Calculated properties

thermal ALD of ScSi on Sc/Si-terminated ScSi(010) (axes c < a < b) from Sc(Me-amd)3, then SiH2I2, doses: 10 Pa for 2 s then 100 Pa for 10 s, with 5 s purges, Me-amd: N,N'-dimethylacetamidinate by a mean-field microkinetic model on r2SCAN+rVV10//rev-vdW-DF2 (worse than guessing on published processes) (remark: this model missed its lab check; the model has no silicide that is richer in Si; the model has no sink for the precursor's carbon, so any that stays limits growth; some by-products' volatility is assumed; no growth of ScSi, with solid SiC favoured; that may be false, as this functional puts deposition too far uphill) → net Sc GPC at 100 °C 0.00 atoms/nm², net Sc GPC at 200 °C 0.00 atoms/nm², net Sc GPC at 300 °C 0.00 atoms/nm², net Sc GPC at 400 °C 0.0090 atoms/nm²